Computed values

Formula	Symmetry	System	Functional	Remark	Result
rhombohedral Cr$_6$Fe$_7$	#166	(0001) in-plane biaxial strain of +2%, no out-of-plane cell relaxation	MEAM (force field)	-	total energy per atom referenced to zero strain 11.58 meV atom⁻¹; mean in-plane normal stress in the tension-positive convention 7.180 GPa
orthorhombic WTeO$_6$	#65	+0.8% biaxial strain parallel to (100)	r2SCAN	-	total energy per atom referenced to zero strain 2.570 meV atom⁻¹; mean in-plane normal stress in the tension-positive convention 3.833 GPa
RuRh8	I4/mmm	+1% biaxial strain in the (001) plane	GFN1-xTB (tight binding)	-	total energy per atom referenced to zero strain 2.970 meV atom⁻¹; mean in-plane normal stress in the tension-positive convention 2.942 GPa
trigonal Hg$_3$SSe$_2$	#156	-2% axial strain in the [0001] direction	Stillinger-Weber (force field)	-	total energy per atom referenced to zero strain 2.197 meV atom⁻¹; σ (uniaxial, tension positive) -1.283 GPa
tetragonal Ni$_3$CoFe$_4$	#99	+2% biaxial strain parallel to (100)	MEAM (force field)	-	total energy per atom referenced to zero strain 9.378 meV atom⁻¹; mean in-plane normal stress in the tension-positive convention 6.390 GPa
Sc2TeS	R3m	-1% biaxial strain in the (10-10) plane	PBEsol	-	total energy per atom referenced to zero strain 2.431 meV atom⁻¹; mean in-plane normal stress in the tension-positive convention -1.852 GPa
monoclinic Al$_8$NbTi$_3$	#8	-1% axial strain in the [010] direction	MACE-MPA-0 (machine-learned potential)	-	total energy per atom referenced to zero strain 0.602 meV atom⁻¹; σ (uniaxial, tension positive) -1.216 GPa
rhombohedral CdPbSTe	#160	(0001) in-plane biaxial strain of +3%, no out-of-plane cell relaxation	PBEsol	-	total energy per atom referenced to zero strain 18.02 meV atom⁻¹; mean in-plane normal stress in the tension-positive convention 3.502 GPa
InTi$_2$N MAX phase	-	-2.4% uniaxial deformation along [1-100], cell otherwise fixed	PET-OMAD-S (machine-learned potential)	-	total energy per atom referenced to zero strain 5.929 meV atom⁻¹; σ (uniaxial, tension positive) -6.089 GPa
monoclinic trizinc diantimonide (Zn$_3$Sb$_2$)	#12	+1.2% biaxial strain parallel to (010)	r2SCAN	-	total energy per atom referenced to zero strain 1.755 meV atom⁻¹; mean in-plane normal stress in the tension-positive convention 1.042 GPa
tetragonal Zr$_2$N$_2$O	#139	+3% biaxial strain parallel to (100)	PBEsol	-	total energy per atom referenced to zero strain 17.99 meV atom⁻¹; mean in-plane normal stress in the tension-positive convention 5.750 GPa
Sr2Au10AlGa	P-4m2	-3% uniaxial strain along [001]	PBEsol	doubtful	total energy per atom referenced to zero strain 9.093 meV atom⁻¹
orthorhombic tridymite (silica)	#20	+2% axial strain in the [100] direction	WC	-	total energy per atom referenced to zero strain 0.814 meV atom⁻¹; σ (uniaxial, tension positive) 1.042 GPa
orthorhombic NbKS$_3$	#38	-2.4% axial strain in the [001] direction	optPBE-vdW	doubtful: it relaxed to a cell whose proportions differ from the given one's by over 8%	total energy per atom referenced to zero strain 0.635 meV atom⁻¹; σ (uniaxial, tension positive) -0.235 GPa
CsCl-type AlPd	-	+0.5% axial strain in the [111] direction	EAM (force field)	-	total energy per atom referenced to zero strain 0.136 meV atom⁻¹; σ (uniaxial, tension positive) 0.543 GPa
hexagonal Laves phase Os$_2$Pu	-	[1-100]–[11-20] shear strain: +0.75%	PET-OMat-S (machine-learned potential)	-	total energy per atom referenced to zero strain 0.140 meV atom⁻¹; shearing stress 0.325 GPa
infinite-layer NiLaO$_2$	-	+0.8% axial strain in the [001] direction	optPBE-vdW	doubtful	total energy per atom referenced to zero strain 0.499 meV atom⁻¹; σ (uniaxial, tension positive) 1.715 GPa
monoclinic Ga$_3$Al$_3$S$_6$TeSe$_2$	#8	+2% biaxial strain parallel to (001)	PET-OMAD-S (machine-learned potential)	-	total energy per atom referenced to zero strain 4.044 meV atom⁻¹; mean in-plane normal stress in the tension-positive convention 1.367 GPa
Ga7N2P2As3	R3m	+1.2% shear strain between [0001] and [1-100]	PBEsol	-	total energy per atom referenced to zero strain 0.354 meV atom⁻¹; shearing stress 0.512 GPa
beta-MoGe2	I4/mmm	+1.6% uniaxial strain along [110], other dimensions held	MACE-MPA-0 (machine-learned potential)	-	total energy per atom referenced to zero strain 3.985 meV atom⁻¹; σ (uniaxial, tension positive) 4.891 GPa
SnZrS$_2$Se$_2$	-	two-dimensional structure, -0.5% equibiaxial in-plane strain	r2SCAN	-	total energy per atom referenced to zero strain 0.614 meV atom⁻¹; average in-plane stress σ$_{2D}$ (+ tensile, − compressive) -0.421 N/m
orthorhombic SnPb$_2$S$_3$	#59	(001) in-plane biaxial strain of +1%, no out-of-plane cell relaxation	PBEsol	-	total energy per atom referenced to zero strain 2.300 meV atom⁻¹; mean in-plane normal stress in the tension-positive convention 1.498 GPa
Al6N2P3As	P3m1	-1% biaxial strain in the (0001) plane	SCAN+rVV10	-	total energy per atom referenced to zero strain 2.480 meV atom⁻¹; mean in-plane normal stress in the tension-positive convention -2.226 GPa
orthorhombic LaTiO3	Pnma	+2.25% shear strain between [010] and [001]	MACE-MPA-0 (machine-learned potential)	-	total energy per atom referenced to zero strain 1.266 meV atom⁻¹; shearing stress 1.441 GPa